Calculated properties

lone Mg ad-atom directly on GaAs(110), with no layer in between / r2SCAN+rVV10 (remark: this method missed its lab check on barriers; a lower route may have been missed) / second-lowest directional hopping barrier for surface diffusion 1.233 eV